First-principles data

[transition-state theory on rev-vdW-DF2//r2SCAN+rVV10] methylated amorphous SiO2 (a model of SiOCH), with 2.8 Si-CH3 and 1.4 OH per nm², reaction O-H* + HfCp(OMe)3 → O-Hf(C5H5)(OMe)2* + MeOH (HfCp(OMe)3 = (cyclopentadienyl)trimethoxohafnium), 1.45 nm² cell, gas at 10 Pa (remark: this method missed its lab check on sticking probabilities; one patch of a glass that a learned potential made; the slab may have a lower form): Arrhenius Ea of the reaction from the adsorbed state at 250 °C = 0.13 eV, decadic logarithm of the rate coefficient in s⁻¹ for reaction out of the adsorbed state at 250 °C = 11.9, decadic logarithm of the reverse reaction rate constant, k in s⁻¹, at 250 °C = 9.3, log10 of the reaction probability at 250 °C = -2.2
[transition-state theory on optB88-vdW//r2SCAN+rVV10] amorphous Si₃N₄ film surface with NH₂ and NH site densities of 4.3 and 4.3 nm⁻², respectively, reaction N-H* + AlMe3 → N-AlMe2* + CH4 (AlMe3 = trimethylaluminium), 1.16 nm² slab cell, gas phase at 10 Pa (remark: r2SCAN+rVV10 missed its lab check on sticking probabilities; its edge-sharing tetrahedra may be unusually reactive; one patch of a glass that a learned potential made; the slab has a lower form): Arrhenius Ea of the reaction from the adsorbed state at 250 °C = 0.89 eV, decadic logarithm of the rate coefficient in s⁻¹ for reaction out of the adsorbed state at 250 °C = 3.9, decadic logarithm of the reverse reaction rate constant, k in s⁻¹, at 250 °C = 1.3, log10 of the reaction probability at 250 °C = -0.6
[transition-state theory on rev-vdW-DF2//r2SCAN+rVV10] amorphous Al2O3 with 7.2 OH per nm², reaction O-H* + Mo(PhEt)2 → O-Mo(PhEt)(PhEt·H)* (Mo(PhEt)2 = bis(ethylbenzene)molybdenum) at a full inhibitor layer of (dimethylamino)trimethylsilane (bound by SiMe3(NMe2) + H* → SiC3H9* + C2H7N; 2.7 per nm²), 1.11 nm² cell, gas at 10 Pa (remark: not checked against measurements; a spectator ligand has slipped on or left its metal; crowded by its periodic images; one patch of a glass that a learned potential made; the slab has a lower form; with estimated vibrations): Arrhenius Ea of the reaction from the adsorbed state at 250 °C = 4.19 eV, decadic logarithm of the rate coefficient in s⁻¹ for reaction out of the adsorbed state at 250 °C = -28.1, log10 of forward reaction events per site per second at 250 °C, disregarding the reverse reaction = -36.2
[transition-state theory on rev-vdW-DF2//r2SCAN+rVV10] bare (100) face of TiN, reaction [C4H7O]* + Mo(cht)(CO)3 → [C4H7O]Mo(cht)(CO)2* + CO (Mo(cht)(CO)3 = tricarbonyl(cycloheptatriene)molybdenum) at a full inhibitor layer of butanal (bound by butanal → C4H7O* + ½ H2; 5.6 per nm²), 1.78 nm² slab cell, gas phase at 10 Pa (remark: not checked against measurements; a spectator ligand has slipped on or left its metal; its electronic state is in doubt; with estimated vibrations): Arrhenius Ea of the reaction from the adsorbed state at 250 °C = 3.24 eV, decadic logarithm of the rate coefficient in s⁻¹ for reaction out of the adsorbed state at 250 °C = -20.4
[transition-state theory on optB88-vdW//r2SCAN+rVV10] clean (0001) facet of Ru, reaction HfCl4 → HfCl3* + Cl* at a full inhibitor layer of 1,3-dimethylimidazol-2-ylidene (bound by IMe → C5H7N2* + ½ H2; 3.8 per nm²), 1.57 nm² slab cell, gas phase at 10 Pa (remark: not checked against measurements; an unconfirmed saddle; with estimated vibrations): Arrhenius Ea of the reaction from the adsorbed state at 250 °C = 2.04 eV, decadic logarithm of the rate coefficient in s⁻¹ for reaction out of the adsorbed state at 250 °C = -7.6, decadic logarithm of the reverse reaction rate constant, k in s⁻¹, at 250 °C = 6.7, log10 of forward reaction events per site per second at 250 °C, disregarding the reverse reaction = -15.0
[transition-state theory on r2SCAN+rVV10] clean (110) facet of W, reaction MoCl5 → MoCl4* + Cl* at a full inhibitor layer of 1,2-ethanedithiol (bound by ethanedithiol → C2H4* + 2 S* + H2; 2.0 per nm²), less one molecule per cell,, 1.48 nm² slab cell, gas phase at 10 Pa (remark: not checked against measurements; the inhibitors move aside, over an unknown barrier; with estimated vibrations): Arrhenius Ea of the reaction from the adsorbed state at 400 °C = 0.43 eV, log10(ν / s⁻¹) of the reaction out of the adsorbed state at 400 °C = 13.2, decadic logarithm of the rate coefficient in s⁻¹ for reaction out of the adsorbed state at 400 °C = 10.0, decadic logarithm of the reverse reaction rate constant, k in s⁻¹, at 400 °C = 3.3, log10 of the reaction probability at 400 °C = 0.0